* Pd<sub>5</sub>SbAs [P4/mmm]: r2SCAN absorption of a small sphere in water (400 to 700 nm) 18 μm²/μm³, absorption of a small sphere in water (700 to 1350 nm) 6.3 μm²/μm³
* ThZn4 [I4/mmm]: r2SCAN absorption of a small sphere in water (400 to 700 nm) 16 μm²/μm³, absorption of a small sphere in water (700 to 1350 nm) 5.6 μm²/μm³
* W<sub>3</sub>MoCr<sub>4</sub> [P4/mmm]: r2SCAN absorption of a small sphere in water (400 to 700 nm) 8.3 μm²/μm³, absorption of a small sphere in water (700 to 1350 nm) 3.4 μm²/μm³
* Pd<sub>8</sub>ZnSb<sub>2</sub> [Immm]: r2SCAN absorption of a small sphere in water (400 to 700 nm) 20 μm²/μm³, absorption of a small sphere in water (700 to 1350 nm) 4.4 μm²/μm³
* Ta2WMo8 [C2/m]: r2SCAN absorption of a small sphere in water (400 to 700 nm) 9.9 μm²/μm³, absorption of a small sphere in water (700 to 1350 nm) 4.0 μm²/μm³
* La<sub>2</sub>PdAg [P2<sub>1</sub>/m]: r2SCAN absorption of a small sphere in water (400 to 700 nm) 24 μm²/μm³, absorption of a small sphere in water (700 to 1350 nm) 7.2 μm²/μm³
* MnRh4AuGa2 [P4/mmm]: r2SCAN absorption of a small sphere in water (400 to 700 nm) 14 μm²/μm³, absorption of a small sphere in water (700 to 1350 nm) 5.3 μm²/μm³
* CaPd<sub>5</sub>B<sub>2</sub> [Immm]: r2SCAN absorption of a small sphere in water (400 to 700 nm) 17 μm²/μm³, absorption of a small sphere in water (700 to 1350 nm) 4.3 μm²/μm³
* LaZr<sub>5</sub> [P-6m2]: r2SCAN absorption of a small sphere in water (400 to 700 nm) 12 μm²/μm³, absorption of a small sphere in water (700 to 1350 nm) 3.3 μm²/μm³
* Ga3Al11 [Immm]: r2SCAN absorption of a small sphere in water (400 to 700 nm) 3.6 μm²/μm³, absorption of a small sphere in water (700 to 1350 nm) 1.0 μm²/μm³
* Zr<sub>3</sub>CSb [Cmcm]: r2SCAN absorption of a small sphere in water (400 to 700 nm) 16 μm²/μm³, absorption of a small sphere in water (700 to 1350 nm) 5.4 μm²/μm³
* Y3Hf3Rh9Si2 [P-62m]: r2SCAN absorption of a small sphere in water (400 to 700 nm) 16 μm²/μm³, absorption of a small sphere in water (700 to 1350 nm) 4.8 μm²/μm³
* BaCaMg [I4mm]: r2SCAN absorption of a small sphere in water (400 to 700 nm) 44 μm²/μm³, absorption of a small sphere in water (700 to 1350 nm) 6.6 μm²/μm³
* HfSiP [P4/nmm]: r2SCAN absorption of a small sphere in water (400 to 700 nm) 10 μm²/μm³, absorption of a small sphere in water (700 to 1350 nm) 7.6 μm²/μm³
* C<sub>6</sub>HN<sub>2</sub>OS<sub>4</sub> [Fdd2]: r2SCAN+rVV10 absorption of a small sphere in water (400 to 700 nm) 12 μm²/μm³, absorption of a small sphere in water (700 to 1350 nm) 1.6 μm²/μm³
* Sc<sub>6</sub>GaAs<sub>2</sub>Se<sub>3</sub> [C2/m]: r2SCAN absorption of a small sphere in water (400 to 700 nm) 17 μm²/μm³, absorption of a small sphere in water (700 to 1350 nm) 9.1 μm²/μm³
* La<sub>3</sub>Ga<sub>2</sub>Sn<sub>3</sub> [Cmcm]: r2SCAN absorption of a small sphere in water (400 to 700 nm) 13 μm²/μm³, absorption of a small sphere in water (700 to 1350 nm) 4.6 μm²/μm³
* La<sub>8</sub>RhAg<sub>2</sub> [C2/m]: r2SCAN absorption of a small sphere in water (400 to 700 nm) 20 μm²/μm³, absorption of a small sphere in water (700 to 1350 nm) 4.3 μm²/μm³
* ZrIr<sub>6</sub>Zn<sub>5</sub> [Cmmm]: r2SCAN absorption of a small sphere in water (400 to 700 nm) 14 μm²/μm³, absorption of a small sphere in water (700 to 1350 nm) 7.5 μm²/μm³
* Y<sub>3</sub>MgIn<sub>2</sub> [P4/mmm]: r2SCAN absorption of a small sphere in water (400 to 700 nm) 16 μm²/μm³, absorption of a small sphere in water (700 to 1350 nm) 3.4 μm²/μm³
* Ba<sub>2</sub>PdAg [P2<sub>1</sub>/m]: r2SCAN absorption of a small sphere in water (400 to 700 nm) 24 μm²/μm³, absorption of a small sphere in water (700 to 1350 nm) 9.0 μm²/μm³
* Ni<sub>8</sub>PdP<sub>2</sub> [P-1]: r2SCAN absorption of a small sphere in water (400 to 700 nm) 19 μm²/μm³, absorption of a small sphere in water (700 to 1350 nm) 4.7 μm²/μm³
* NpOsPN [P4/nmm]: r2SCAN absorption of a small sphere in water (400 to 700 nm) 15 μm²/μm³, absorption of a small sphere in water (700 to 1350 nm) 5.6 μm²/μm³
* TiAgAl2 [P4/mmm]: r2SCAN absorption of a small sphere in water (400 to 700 nm) 12 μm²/μm³, absorption of a small sphere in water (700 to 1350 nm) 4.8 μm²/μm³